Computed values

[GGA-PBE] monoclinic Ca3BrCl2F3 (C2/m): calculated lowest direct bandgap = 5.49 eV
[r²SCAN] tetragonal rubidium tantalum nickel arsenide (RbTaNiAs2) (I-4m2): density = 6.74 g/cm³, decomposition energy ΔE_d (compound minus competing phases) = -37 meV/atom, atomisation energy per atom = 4.39 eV/atom
[G0W0@r²SCAN] cubic BAs, start: r²SCAN: smallest vertical quasi-particle gap at the G₀W₀ level with an r²SCAN reference = 4.29 eV, energy difference between the lowest direct and fundamental quasiparticle gaps (G₀W₀, r²SCAN starting point) = 2.23 eV [experimental value: smallest direct gap = 4.12 eV (298 K, ellipsometry)]
[r²SCAN] tetragonal potassium copper fluoride (KCuF4) (P4/mbm): density = 3.60 g/cm³, atomisation energy per atom = 3.57 eV/atom
[r²SCAN] orthorhombic thorium rhenium boride (ThReB4) (Cmmm): atomic volume = 11.2 Å^3/atom
[r²SCAN+U] FeMoBr6 (P-31m): ΔE_f = -0.75 eV/atom
[GGA-PBE] ZrFe2Ir5 (I4/mmm): maximum local moment m_max = 2.62 μ_B, μ_0M = 0.00 T, absolute spin polarisation at the Fermi level = 0.0 %, energy of the lowest non-ferromagnetic order relative to the ferromagnetic state = -128 meV per magnetic atom
[r²SCAN] hexagonal NaIrPdZn3 intermetallic (P-6m2): density = 8.48 g/cm³, decomposition energy ΔE_d (compound minus competing phases) = 101 meV/atom, atomisation energy per atom = 3.03 eV/atom, density of states at the Fermi level = 0.27 per eV per atom